Relaxed structures from a DFT study of chd adsorbed on Ir(111) precovered with 1.9 hfac per nm²

They can include metastable forms and reference structures, such as a clean host or a free molecule. Learned potentials proposed many of the starting structures, and made any amorphous part.

A slab (C21F18H11Ir150O6), relaxed in rev-vdW-DF2 with the first 100 atoms held:
206
Lattice="13.643 0 0 -6.8215 11.8152 0 0 0 30" pbc="T T F"
Ir 1.364 0.788 6
Ir 4.093 0.788 6
Ir 6.821 0.788 6
Ir 9.55 0.788 6
Ir 12.279 0.788 6
Ir 0 3.151 6
Ir 2.729 3.151 6
Ir 5.457 3.151 6
Ir 8.186 3.151 6
Ir 10.914 3.151 6
Ir -1.364 5.514 6
Ir 1.364 5.514 6
Ir 4.093 5.514 6
Ir 6.822 5.514 6
Ir 9.55 5.514 6
Ir -2.729 7.877 6
Ir 0 7.877 6
Ir 2.729 7.877 6
Ir 5.457 7.877 6
Ir 8.186 7.877 6
Ir -4.093 10.24 6
Ir -1.364 10.24 6
Ir 1.364 10.24 6
Ir 4.093 10.24 6
Ir 6.822 10.24 6
Ir 0 0 8.228
Ir 2.729 0 8.228
Ir 5.457 0 8.228
Ir 8.186 0 8.228
Ir 10.914 0 8.228
Ir -1.364 2.363 8.228
Ir 1.364 2.363 8.228
Ir 4.093 2.363 8.228
Ir 6.822 2.363 8.228
Ir 9.55 2.363 8.228
Ir -2.729 4.726 8.228
Ir 0 4.726 8.228
Ir 2.729 4.726 8.228
Ir 5.457 4.726 8.228
Ir 8.186 4.726 8.228
Ir -4.093 7.089 8.228
Ir -1.364 7.089 8.228
Ir 1.364 7.089 8.228
Ir 4.093 7.089 8.228
Ir 6.821 7.089 8.228
Ir -5.457 9.452 8.228
Ir -2.729 9.452 8.228
Ir 0 9.452 8.228
Ir 2.729 9.452 8.228
Ir 5.457 9.452 8.228
Ir 0 1.575 10.456
Ir 2.729 1.575 10.456
Ir 5.457 1.575 10.456
Ir 8.186 1.575 10.456
Ir 10.914 1.575 10.456
Ir -1.364 3.938 10.456
Ir 1.364 3.938 10.456
Ir 4.093 3.938 10.456
Ir 6.822 3.938 10.456
Ir 9.55 3.938 10.456
Ir -2.729 6.301 10.456
Ir 0 6.301 10.456
Ir 2.729 6.301 10.456
Ir 5.457 6.301 10.456
Ir 8.186 6.301 10.456
Ir -4.093 8.665 10.456
Ir -1.364 8.665 10.456
Ir 1.364 8.665 10.456
Ir 4.093 8.665 10.456
Ir 6.821 8.665 10.456
Ir -5.457 11.027 10.456
Ir -2.729 11.027 10.456
Ir 0 11.027 10.456
Ir 2.729 11.027 10.456
Ir 5.457 11.027 10.456
Ir 1.364 0.788 12.684
Ir 4.093 0.788 12.684
Ir 6.821 0.788 12.684
Ir 9.55 0.788 12.684
Ir 12.279 0.788 12.684
Ir 0 3.151 12.684
Ir 2.729 3.151 12.684
Ir 5.457 3.151 12.684
Ir 8.186 3.151 12.684
Ir 10.914 3.151 12.684
Ir -1.364 5.514 12.684
Ir 1.364 5.514 12.684
Ir 4.093 5.514 12.684
Ir 6.822 5.514 12.684
Ir 9.55 5.514 12.684
Ir -2.729 7.877 12.684
Ir 0 7.877 12.684
Ir 2.729 7.877 12.684
Ir 5.457 7.877 12.684
Ir 8.186 7.877 12.684
Ir -4.093 10.24 12.684
Ir -1.364 10.24 12.684
Ir 1.364 10.24 12.684
Ir 4.093 10.24 12.684
Ir 6.822 10.24 12.684
Ir 0.003 0.015 14.903
Ir 2.73 0.006 14.897
Ir 8.201 -0.001 14.918
Ir 10.907 0.006 14.91
Ir 1.361 2.359 14.922
Ir 4.09 2.364 14.891
Ir 6.83 2.353 14.886
Ir 9.556 2.36 14.896
Ir 12.272 2.362 14.934
Ir -0.002 4.74 14.925
Ir 2.736 4.714 14.927
Ir 5.451 4.734 14.926
Ir 8.196 4.723 14.886
Ir 10.905 4.732 14.931
Ir -4.09 7.097 14.91
Ir -1.374 7.089 14.9
Ir 1.357 7.075 14.912
Ir 4.117 7.092 14.929
Ir 6.817 7.105 14.887
Ir -2.738 9.439 14.92
Ir -0.007 9.445 14.899
Ir -5.453 9.452 14.93
Ir 2.733 9.466 14.922
Ir 5.455 9.452 14.894
Ir -1.363 11.808 14.879
Ir 5.47 1.535 17.047
Ir 6.817 3.931 17.025
Ir 8.181 6.299 17.031
Ir 1.382 8.667 17.047
Ir 5.479 11.046 17.042
Ir 1.338 3.922 17.149
Ir 4.1 3.897 17.092
Ir -1.379 3.963 17.051
Ir 9.524 3.97 17.098
Ir 0.026 6.314 17.108
Ir 2.728 6.321 17.073
Ir -4.098 8.699 17.127
Ir 6.791 8.679 17.137
Ir -5.462 11.045 17.069
Ir -2.712 11.041 17.07
Ir -0.02 11.033 17.072
Ir 2.702 11.021 17.131
Ir -0.015 1.569 17.153
Ir 2.733 1.562 17.192
Ir 8.159 1.611 17.187
Ir 10.892 1.567 17.172
Ir 5.466 6.249 17.246
Ir -2.746 6.322 17.176
Ir -1.334 8.675 17.199
Ir 4.099 8.678 17.153
O 3.98 3.35 19.042
O 9.063 3.634 19.035
C 8.84 2.278 19.105
C 2.894 2.502 19.097
H 3.002 6.286 19.15
O -0.069 6.857 19.053
C -1.134 7.732 19.12
C 10.245 1.588 19.236
C 1.641 3.432 19.232
C 6.156 8.34 19.17
O -4.236 8.467 19.229
C 4.729 8.8 19.203
O 2.856 11.068 19.232
O -0.186 1.865 19.257
C -2.433 6.861 19.252
C 6.283 6.881 19.253
C 5.159 6.012 19.399
H 4.708 9.866 19.438
H 7.274 6.455 19.454
H 5.382 4.977 19.667
C 10.177 0.257 19.796
H 10.888 2.245 19.833
C 0.44 2.837 19.758
H 1.931 4.323 19.799
H -2.189 5.97 19.848
C -3.591 7.548 19.789
H 6.881 8.914 19.768
C 3.831 6.53 19.895
F 6.694 2.707 20.076
F 0.262 9.438 20.078
F 4.272 0.886 20.215
C 3.835 8.027 20.163
H 2.812 8.433 20.16
C 3.101 1.545 20.29
C 7.863 2.059 20.28
C -0.847 8.691 20.294
F 2.111 0.625 20.396
F 7.581 0.75 20.488
F -1.877 9.541 20.529
F -1.458 3.825 20.806
H 3.528 5.958 20.789
F 8.977 5.861 21.044
C -0.192 3.388 21.059
F 5.261 11.491 21.071
C 9.507 7.107 21.169
H 4.238 8.194 21.183
C 3.94 11.799 21.204
F 8.387 2.546 21.433
F -0.628 7.994 21.438
F 3.106 2.254 21.457
F 0.496 4.421 21.573
F 8.542 7.93 21.614
F 3.327 10.763 21.799
F 10.671 1.055 22.007
F -0.267 2.418 21.988
F -3.162 7.05 22.092

A slab (C21F18H11Ir150O6), relaxed in rev-vdW-DF2 with the first 100 atoms held:
206
Lattice="13.643 0 0 -6.8215 11.8152 0 0 0 30" pbc="T T F"
Ir 1.364 0.788 6
Ir 4.093 0.788 6
Ir 6.821 0.788 6
Ir 9.55 0.788 6
Ir 12.279 0.788 6
Ir 0 3.151 6
Ir 2.729 3.151 6
Ir 5.457 3.151 6
Ir 8.186 3.151 6
Ir 10.914 3.151 6
Ir -1.364 5.514 6
Ir 1.364 5.514 6
Ir 4.093 5.514 6
Ir 6.822 5.514 6
Ir 9.55 5.514 6
Ir -2.729 7.877 6
Ir 0 7.877 6
Ir 2.729 7.877 6
Ir 5.457 7.877 6
Ir 8.186 7.877 6
Ir -4.093 10.24 6
Ir -1.364 10.24 6
Ir 1.364 10.24 6
Ir 4.093 10.24 6
Ir 6.822 10.24 6
Ir 0 0 8.228
Ir 2.729 0 8.228
Ir 5.457 0 8.228
Ir 8.186 0 8.228
Ir 10.914 0 8.228
Ir -1.364 2.363 8.228
Ir 1.364 2.363 8.228
Ir 4.093 2.363 8.228
Ir 6.822 2.363 8.228
Ir 9.55 2.363 8.228
Ir -2.729 4.726 8.228
Ir 0 4.726 8.228
Ir 2.729 4.726 8.228
Ir 5.457 4.726 8.228
Ir 8.186 4.726 8.228
Ir -4.093 7.089 8.228
Ir -1.364 7.089 8.228
Ir 1.364 7.089 8.228
Ir 4.093 7.089 8.228
Ir 6.821 7.089 8.228
Ir -5.457 9.452 8.228
Ir -2.729 9.452 8.228
Ir 0 9.452 8.228
Ir 2.729 9.452 8.228
Ir 5.457 9.452 8.228
Ir 0 1.575 10.456
Ir 2.729 1.575 10.456
Ir 5.457 1.575 10.456
Ir 8.186 1.575 10.456
Ir 10.914 1.575 10.456
Ir -1.364 3.938 10.456
Ir 1.364 3.938 10.456
Ir 4.093 3.938 10.456
Ir 6.822 3.938 10.456
Ir 9.55 3.938 10.456
Ir -2.729 6.301 10.456
Ir 0 6.301 10.456
Ir 2.729 6.301 10.456
Ir 5.457 6.301 10.456
Ir 8.186 6.301 10.456
Ir -4.093 8.665 10.456
Ir -1.364 8.665 10.456
Ir 1.364 8.665 10.456
Ir 4.093 8.665 10.456
Ir 6.821 8.665 10.456
Ir -5.457 11.027 10.456
Ir -2.729 11.027 10.456
Ir 0 11.027 10.456
Ir 2.729 11.027 10.456
Ir 5.457 11.027 10.456
Ir 1.364 0.788 12.684
Ir 4.093 0.788 12.684
Ir 6.821 0.788 12.684
Ir 9.55 0.788 12.684
Ir 12.279 0.788 12.684
Ir 0 3.151 12.684
Ir 2.729 3.151 12.684
Ir 5.457 3.151 12.684
Ir 8.186 3.151 12.684
Ir 10.914 3.151 12.684
Ir -1.364 5.514 12.684
Ir 1.364 5.514 12.684
Ir 4.093 5.514 12.684
Ir 6.822 5.514 12.684
Ir 9.55 5.514 12.684
Ir -2.729 7.877 12.684
Ir 0 7.877 12.684
Ir 2.729 7.877 12.684
Ir 5.457 7.877 12.684
Ir 8.186 7.877 12.684
Ir -4.093 10.24 12.684
Ir -1.364 10.24 12.684
Ir 1.364 10.24 12.684
Ir 4.093 10.24 12.684
Ir 6.822 10.24 12.684
Ir 0.01 0.009 14.904
Ir 2.717 0.004 14.948
Ir 10.911 0.011 14.903
Ir 1.356 2.36 14.903
Ir 4.078 2.352 14.894
Ir 6.817 2.354 14.883
Ir 9.558 2.362 14.89
Ir -2.725 4.725 14.923
Ir 0.004 4.721 14.924
Ir 2.719 4.725 14.906
Ir 5.463 4.74 14.905
Ir 8.193 4.719 14.884
Ir -4.083 7.08 14.906
Ir -1.372 7.092 14.92
Ir 1.371 7.11 14.922
Ir 4.123 7.093 14.927
Ir 6.821 7.094 14.892
Ir 2.721 9.441 14.908
Ir 5.46 9.447 14.898
Ir -5.464 9.463 14.924
Ir -2.733 9.458 14.908
Ir -0.011 9.452 14.899
Ir -1.383 11.797 14.91
Ir 1.35 11.802 14.89
Ir 12.276 2.362 14.959
Ir 4.125 3.922 17.044
Ir 6.842 3.908 17.049
Ir 0.014 6.317 17.049
Ir 8.202 6.275 17.049
Ir -4.116 8.627 17.042
Ir 2.745 11.032 17.037
Ir 5.446 11.04 17.036
Ir 5.465 1.58 17.064
Ir 8.146 1.566 17.056
Ir 10.889 1.553 17.125
Ir 1.389 3.986 17.094
Ir 2.736 6.322 17.071
Ir -1.388 8.678 17.145
Ir 1.394 8.672 17.119
Ir -5.463 11.005 17.13
Ir -2.728 11.061 17.117
Ir 0.009 1.557 17.17
Ir 2.731 1.637 17.215
Ir 9.534 3.919 17.168
Ir -1.369 3.967 17.155
Ir -2.741 6.316 17.157
Ir 6.802 8.647 17.151
Ir 4.113 8.695 17.163
Ir 0.014 11.035 17.17
Ir 5.472 6.231 17.254
O 10.393 1.943 19.046
O 1.747 3.65 19.033
O 1.25 9.281 19.043
C 2.008 2.295 19.13
C 10.215 3.314 19.087
H 2.952 6.298 19.134
C 0.153 10.114 19.095
C 0.63 1.565 19.248
C -2.002 3.921 19.229
C 6.12 8.316 19.183
C 4.695 8.798 19.239
C -1.097 9.192 19.223
O -2.917 10.758 19.178
O -5.71 11.012 19.222
O -2.367 6.3 19.267
C 6.24 6.853 19.272
C 5.111 5.981 19.402
H 7.235 6.447 19.495
H 4.65 9.866 19.5
H 5.336 4.946 19.676
C -1.854 5.253 19.746
C -2.313 9.793 19.712
C 0.641 0.218 19.779
H -1.408 3.207 19.804
H -0.816 8.306 19.799
H 6.865 8.876 19.768
H -0.019 2.2 19.866
C 3.785 6.508 19.89
F 4.165 2.672 20.129
F 8.098 2.985 20.18
C 3.824 7.996 20.201
F 1.549 11.713 20.205
C 9.28 3.627 20.272
H 2.813 8.416 20.253
C 0.363 11.078 20.281
F 6.21 0.198 20.369
C 2.927 2.165 20.364
F 9.015 4.958 20.383
F -4.04 8.415 20.57
F 3.075 0.892 20.778
H 3.448 5.914 20.757
F -0.115 6.475 20.848
F 12.241 0.096 20.945
C -1.006 5.47 21.027
C -3.027 9.234 20.967
C 6.76 11.786 21.134
H 4.276 8.121 21.207
F 2.412 2.865 21.409
F 9.861 3.247 21.441
F -0.311 4.372 21.375
F 0.351 10.382 21.454
F 7.003 10.556 21.616
F -2.195 8.524 21.746
F -3.56 10.218 21.707
F 0.312 0.876 22.057
F -1.816 5.796 22.054

A slab (C21F18H11Ir150O6), relaxed in rev-vdW-DF2 with the first 100 atoms held:
206
Lattice="13.643 0 0 -6.8215 11.8152 0 0 0 30" pbc="T T F"
Ir 1.364 0.788 6
Ir 4.093 0.788 6
Ir 6.821 0.788 6
Ir 9.55 0.788 6
Ir 12.279 0.788 6
Ir 0 3.151 6
Ir 2.729 3.151 6
Ir 5.457 3.151 6
Ir 8.186 3.151 6
Ir 10.914 3.151 6
Ir -1.364 5.514 6
Ir 1.364 5.514 6
Ir 4.093 5.514 6
Ir 6.822 5.514 6
Ir 9.55 5.514 6
Ir -2.729 7.877 6
Ir 0 7.877 6
Ir 2.729 7.877 6
Ir 5.457 7.877 6
Ir 8.186 7.877 6
Ir -4.093 10.24 6
Ir -1.364 10.24 6
Ir 1.364 10.24 6
Ir 4.093 10.24 6
Ir 6.822 10.24 6
Ir 0 0 8.228
Ir 2.729 0 8.228
Ir 5.457 0 8.228
Ir 8.186 0 8.228
Ir 10.914 0 8.228
Ir -1.364 2.363 8.228
Ir 1.364 2.363 8.228
Ir 4.093 2.363 8.228
Ir 6.822 2.363 8.228
Ir 9.55 2.363 8.228
Ir -2.729 4.726 8.228
Ir 0 4.726 8.228
Ir 2.729 4.726 8.228
Ir 5.457 4.726 8.228
Ir 8.186 4.726 8.228
Ir -4.093 7.089 8.228
Ir -1.364 7.089 8.228
Ir 1.364 7.089 8.228
Ir 4.093 7.089 8.228
Ir 6.821 7.089 8.228
Ir -5.457 9.452 8.228
Ir -2.729 9.452 8.228
Ir 0 9.452 8.228
Ir 2.729 9.452 8.228
Ir 5.457 9.452 8.228
Ir 0 1.575 10.456
Ir 2.729 1.575 10.456
Ir 5.457 1.575 10.456
Ir 8.186 1.575 10.456
Ir 10.914 1.575 10.456
Ir -1.364 3.938 10.456
Ir 1.364 3.938 10.456
Ir 4.093 3.938 10.456
Ir 6.822 3.938 10.456
Ir 9.55 3.938 10.456
Ir -2.729 6.301 10.456
Ir 0 6.301 10.456
Ir 2.729 6.301 10.456
Ir 5.457 6.301 10.456
Ir 8.186 6.301 10.456
Ir -4.093 8.665 10.456
Ir -1.364 8.665 10.456
Ir 1.364 8.665 10.456
Ir 4.093 8.665 10.456
Ir 6.821 8.665 10.456
Ir -5.457 11.027 10.456
Ir -2.729 11.027 10.456
Ir 0 11.027 10.456
Ir 2.729 11.027 10.456
Ir 5.457 11.027 10.456
Ir 1.364 0.788 12.684
Ir 4.093 0.788 12.684
Ir 6.821 0.788 12.684
Ir 9.55 0.788 12.684
Ir 12.279 0.788 12.684
Ir 0 3.151 12.684
Ir 2.729 3.151 12.684
Ir 5.457 3.151 12.684
Ir 8.186 3.151 12.684
Ir 10.914 3.151 12.684
Ir -1.364 5.514 12.684
Ir 1.364 5.514 12.684
Ir 4.093 5.514 12.684
Ir 6.822 5.514 12.684
Ir 9.55 5.514 12.684
Ir -2.729 7.877 12.684
Ir 0 7.877 12.684
Ir 2.729 7.877 12.684
Ir 5.457 7.877 12.684
Ir 8.186 7.877 12.684
Ir -4.093 10.24 12.684
Ir -1.364 10.24 12.684
Ir 1.364 10.24 12.684
Ir 4.093 10.24 12.684
Ir 6.822 10.24 12.684
Ir 0.002 0.009 14.892
Ir 2.734 0.007 14.891
Ir 10.898 0.003 14.904
Ir 1.361 2.355 14.916
Ir 4.092 2.367 14.89
Ir 6.833 2.355 14.894
Ir 9.551 2.357 14.9
Ir 12.273 2.352 14.929
Ir 0 4.734 14.926
Ir 2.73 4.71 14.922
Ir 5.454 4.732 14.916
Ir 8.198 4.735 14.912
Ir 10.902 4.719 14.915
Ir -1.351 7.089 14.925
Ir 1.359 7.082 14.905
Ir 4.101 7.085 14.881
Ir 6.825 7.098 14.911
Ir 9.542 7.091 14.899
Ir -2.727 9.439 14.906
Ir 0.006 9.439 14.908
Ir 8.17 9.442 14.923
Ir 2.723 9.453 14.934
Ir 5.462 9.451 14.893
Ir -1.344 11.803 14.898
Ir 1.368 11.808 14.949
Ir 5.465 1.566 17.044
Ir 6.803 3.917 17.023
Ir 2.755 6.304 17.048
Ir 4.093 8.657 17.044
Ir -2.76 11.043 17.049
Ir 5.469 11.032 17.038
Ir -0.009 1.56 17.134
Ir 1.337 3.915 17.147
Ir 4.101 3.941 17.113
Ir -1.387 3.954 17.054
Ir 9.545 3.979 17.119
Ir -2.739 6.328 17.075
Ir -0.025 6.282 17.149
Ir 5.471 6.306 17.144
Ir 1.388 8.624 17.148
Ir -4.085 8.67 17.075
Ir 2.726 11.004 17.118
Ir -5.449 11.055 17.063
Ir -0.044 11.057 17.106
Ir 2.749 1.578 17.188
Ir 8.184 1.629 17.199
Ir 10.911 1.552 17.159
Ir 8.175 6.297 17.16
Ir -1.376 8.691 17.202
Ir 6.822 8.723 17.265
O -0.449 10.673 19.037
C 8.937 2.234 19.12
C 2.929 2.511 19.097
O 3.991 3.385 19.054
O 9.201 3.583 19.057
C -0.612 9.302 19.11
C 10.332 1.514 19.232
O -0.148 1.78 19.241
C 1.636 3.395 19.217
C 7.525 6.095 19.205
C 6.102 6.577 19.181
H -4.381 8.617 19.232
C 0.807 8.706 19.221
O 2.977 10.982 19.198
O 0.383 6.326 19.268
C 5.982 8.039 19.28
H 7.569 5.019 19.421
C 7.118 8.894 19.431
H 4.986 8.453 19.49
C 0.996 7.357 19.674
H 1.453 9.418 19.746
H 6.905 9.931 19.706
C 10.27 0.177 19.779
H 10.985 2.16 19.831
C 0.484 2.73 19.772
H 1.895 4.287 19.789
H 5.374 6.003 19.777
C 8.429 8.353 19.947
F 6.805 2.638 20.14
F 4.361 0.935 20.191
H 9.437 6.437 20.171
C 8.417 6.849 20.181
C 3.167 1.545 20.276
C 8 2.035 20.33
C -1.483 9.014 20.347
F 2.21 0.582 20.361
F -1.9 7.723 20.407
F -2.573 9.806 20.385
F 7.773 0.73 20.599
F 2.785 6.022 20.572
C 2.013 7.109 20.817
H -4.937 8.901 20.863
F -1.327 3.679 20.976
F 2.852 8.153 20.987
C -0.082 3.162 21.147
F 5.268 11.192 21.054
H 8.009 6.652 21.194
C 4.003 11.686 21.189
F 8.547 2.585 21.447
F 3.136 2.228 21.454
F -0.777 9.25 21.487
F 0.672 4.096 21.746
F 3.263 10.759 21.814
F 10.885 0.964 21.961
F -0.174 2.099 21.967
F 1.355 6.905 21.974
